Computed values

HISS gives oxygen vacancy (V_O) close to the interface between amorphous HfO$_2$ and amorphous In$_3$GaZn$_2$O$_8$ (0.5 Å deep in a-In$_3$GaZn$_2$O$_8$, measured from interface 2) (remark: one site in one model; shallow levels aren't counted; the defect moves or rebonds away from this site; a lower structure may be missing) an equilibrium charge state over the entire bandgap of amorphous In$_3$GaZn$_2$O$_8$ of 2 e.
HSE06 hybrid DFT gives O vacancy with added H near the amorphous Al$_2$O$_3$/amorphous In$_3$GaZn$_2$O$_8$ interface (0.4 Å deep in a-In$_3$GaZn$_2$O$_8$, measured from interface 1) (remark: one site in one model; shallow levels aren't counted; the passivant doesn't stay bonded at the defect; its depth differs with its charge) an equilibrium charge state over the entire bandgap of amorphous In$_3$GaZn$_2$O$_8$ of 3 e.